Simulation summary

## Al3 B2 Ga1 N6 (space group Cm, monoclinic), Pb atom occupying an Al lattice site (Pb_Al) (site 3 of 3), 1 in 9
GGA-PBEsol results
ΔE_sub: 7.46 eV

## hcp Ag (space group P63/mmc)
rev-vdW-DF2 results
calculated band-gap energy: 0.00 eV
expt.: Ag (phase not stated): band gap = 0 eV (a metal, no gap)

## PbSnO2 (space group I-4m2), neutral Pb vacancy, 32-atom cell
DFT-LDA results
calculated widest band gap in the vicinity of the Fermi level: 0.817 eV
calculated HOMO-LUMO energy gap ΔE_HL: 0.000 eV

## Ga2 Sc1 Zr1 (space group Pmmm, orthorhombic), (110) slab, 7.2 Å film
GGA-PBEsol results
work function φ: 4.07 eV

## Hf2 N5 Ti1 V1 Zr1 (space group Imm2, orthorhombic)
LAK results
electronic DOS in a window of about ±0.4 eV centered on the Fermi energy: 0.407 states/eV per atom
spin polarisation of the electronic states near the Fermi level: 0.06 %
highest spin moment of any atom: 0.120 μB

## Mg3 Sb2 (space group P-3m1, trigonal), neutral Mg vacancy (V_Mg) (7-fold site), under -1.5% of biaxial strain in the (0001) plane, 45-atom cell, Mg-rich
BLYP results
remark: doubtful: it includes the strain energy of another functional's geometry
formation energy E_f: 1.21 eV

## As2 Mg6 P1 Sb1 (space group Fmm2, orthorhombic)
PBE0 results
calculated band-gap energy: 2.29 eV

## Ag1 Mn2 Ni1 (space group P4/mmm, tetragonal)
PW91 results
electronic DOS in a window of about ±0.2 eV centered on the Fermi energy: 0.609 states/eV per atom
⟨v_F⟩: 3.827 10⁵ m/s
spin polarisation of the electronic states near the Fermi level: -50.06 %
highest spin moment of any atom: 3.887 μB

## Ge1 Pd1 Pt1 Si1 (space group Pmn2_1, orthorhombic)
GGA-PBEsol results
electronic DOS in a window of about ±0.4 eV centered on the Fermi energy: 0.258 states/eV per atom
mixing enthalpy with respect to Pmn21 Pt2GeSi and Pmn21 Pd2GeSi: -6.261 meV/atom

## Ge2 Sc1 Si2 V1 (space group Amm2, orthorhombic), (010) slab, 7.3 Å film
GGA-PBEsol results
mean nearest-neighbor separation: 2.516 angstrom
slab thickness between the outermost nuclei: 6.025 angstrom
min. internuclear distance: 2.409 angstrom

## Li1 Na1 Nb2 O6 (space group R3, rhombohedral), Ta atom occupying a Nb lattice site (Ta_Nb) (site 2 of 2), 1 in 8
GGA-PBE results
a-axis length: 5.392 angstrom
c-axis lattice parameter: 13.98 angstrom
⟨d⟩ from the doped site to its 3 NNs: 1.917 angstrom
ΔV/V (per-atom volumes): -0.177 %

## C49-TiSi2, (001) slab, 10.6 Å film
GGA-PBE results
remark: doubtful: it includes the strain energy of another functional's geometry
specific surface energy: 1.54 J/m2

## As2 Ga3 In1 Sb2 (space group P3m1, trigonal), neutral Ga vacancy (V_Ga) (site 2 of 3), under +1.6% of biaxial strain in the (0001) plane, 32-atom cell
PW91 results
highest spin moment of any atom: 0.064 μB

## Cr1 Te3 V1 (space group R-3, rhombohedral)
GGA-PBE results
enthalpy of formation: -0.24 eV/atom

## Al1 In1 Mg1 O4 (space group R3m, rhombohedral), Hg atom occupying an Al lattice site (Hg_Al), 1 in 4
HSE03 results
calculated widest band gap in the vicinity of the Fermi level: 1.486 eV
calculated HOMO-LUMO energy gap ΔE_HL: 0.627 eV
highest spin moment of any atom: 0.241 μB

## Al1 Ga2 In1 O6 (space group R3, rhombohedral)
mBJ results
m_e*: 0.34 m_e

## Mn2 P2 S3 Te3 (space group Cm, monoclinic)
rev-vdW-DF2 results
mean interlayer d-spacing: 6.684 angstrom

## SnGe7 (space group P-43m), neutral Sn vacancy, 32-atom cell, Ge-rich
GGA-PBE results
formation energy E_f: 2.50 eV

## Re2Al (space group I4/mmm), neutral Re vacancy, 27-atom cell, Al-rich
GGA-PBE results
remark: doubtful: it includes the strain energy of another functional's geometry
formation energy E_f: 2.53 eV

## TlSe-type TlInSe2, (101) slab, 7.8 Å film
GGA-PBE results
valence band maximum below the vacuum level: 4.90 eV

## Cs2BrCl (space group Fm-3m)
PET-OMAD-S (machine-learned potential) results
aggregate shear-wave velocity V_S: 1.417 km s⁻¹
Debye characteristic temperature from elastic data: 142.3 K

## Co2 Fe3 Ni1 (space group P4/mmm, tetragonal)
GGA-PBEsol results
remark: doubtful: it includes the strain energy of another functional's geometry
enthalpy of formation: 0.01 eV/atom

## δ′-NbN (space group P6_3/mmc, hexagonal), (10-10) slab, 10.1 Å film
GGA-PBEsol results
work function φ: 4.12 eV
expt.: NbN (phase not stated): work function = 3.92 eV

## t-ZrO2, (100) slab, 7.2 Å film
GGA-PBE results
remark: doubtful: it includes the strain energy of another functional's geometry
specific surface energy: 0.99 J/m2
expt.: ZrO2 (tetragonal, P42/nmc): mean surface energy = 0.9 J/m² (nanostructure, surface enthalpy, nanocrystalline samples, area from XRD crystallite size, oxide melt solution calorimetry)

## HfZrTi2Se8 (space group Pmm2), Al substituting for Ti (site 1 of 2), 1 in 4
vdW-DF-cx results
remark: doubtful: it includes the strain energy of another functional's geometry
ΔE_sub: 1.43 eV

## SnSi5N8 (space group Pm), neutral Sn interstitial, 28-atom cell
HSE03 results
calculated widest band gap in the vicinity of the Fermi level: 2.209 eV
calculated HOMO-LUMO energy gap ΔE_HL: 2.209 eV

## ordered Ga0.5Al0.5N (space group P3m1, trigonal), P atom occupying a N lattice site (P_N) (next to 3 Al and 1 Ga), 1 in 18
GGA-PBEsol results
ΔE_sub: 3.43 eV

## Al1 As5 Ga2 In2 (space group R3m, rhombohedral), (11-20) slab, 6.3 Å film
GGA-PBE results
electron affinity (EA): 4.60 eV

## Ge2 Pd1 Pt3 Si2 (space group Pm, monoclinic)
rSCAN results
remark: doubtful: it includes the strain energy of another functional's geometry
mixing enthalpy with respect to Pmn21 Pd2GeSi and Pmn21 Pt2GeSi: -13.40 meV/atom

## Al1 B2 P3 (space group P3m1, trigonal), Pb atom occupying an Al lattice site (Pb_Al), 1 in 4
PBE+D3 results
remark: doubtful: it includes the strain energy of another functional's geometry
ΔE_sub: 2.80 eV

## monoclinic KO3Cl (space group P2_1/m, monoclinic), (010) slab, 8.4 Å film
GGA-PBEsol results
valence band maximum below the vacuum level: 6.60 eV

## chalcopyrite AgInSe2 (space group I-42d, tetragonal), (110) slab, 4.4 Å film
PBEsol+D3(BJ) results
valence band maximum below the vacuum level: 5.91 eV